| Formula | Space group | Case | Theory | Result |
|---|---|---|---|---|
| Co6SiGe | No. 225 | - | WC | DOS within ~0.4 eV of EF 1.606 states/eV per atom; near-EF spin polarization -57.38 %; largest atomic spin magnetic moment 0.993 Bohr magnetons |
| BaSr3Zn4In4 | Pm | - | GGA-PBEsol | DOS within ~0.4 eV of EF 0.549 states/eV per atom |
| NbTaC2 | No. 99 | - | BEEF-vdW | DOS within ~0.4 eV of EF 0.328 states/eV per atom |
| SrPdZnGa | Cm | - | DFT-LDA | DOS within ~0.4 eV of EF 0.472 states/eV per atom |
| Nb6C2ON3 | No. 8 | - | GGA-PBEsol | DOS within ~0.4 eV of EF 0.152 states/eV per atom; G_VRH 165.5 GPa; E_VRH 416.5 GPa; frequency of the highest optical mode at Γ in the computed cell 727.1 cm^-1; enthalpy of mixing ΔH_mix from the Amm2 end members Nb3CN2 and Nb3CO2 -50.73 meV atom⁻¹; Poisson's ratio (Hill) 0.258 |
| NbWIrO9 | No. 156 | - | r2SCAN-L | DOS within ~0.4 eV of EF 0.371 states/eV per atom |
| magnetite (Fe3O4) | Fd-3m | at 15 GPa | GGA-PBEsol | DOS within ~0.4 eV of EF 0.818 states/eV per atom; near-EF spin polarization -89.91 % |
| TiAuIn2 | No. 123 | - | GGA-PBEsol | DOS within ~0.4 eV of EF 0.546 states/eV per atom |
| LaPdInGa2 | No. 22 | - | MS-PBEl | DOS within ~0.4 eV of EF 0.456 states/eV per atom |
| MoCo | Pmma | - | r2SCAN+rVV10 | DOS within ~0.4 eV of EF 0.908 states/eV per atom |
| Sc4Zn3AgSn4 | No. 44 | - | GGA-PBEsol | DOS within ~0.4 eV of EF 0.433 states/eV per atom |
| WZrC2 | P-6 | on the lattice of WTiC2 | HSE | DOS within ~0.4 eV of EF 0.351 states/eV per atom |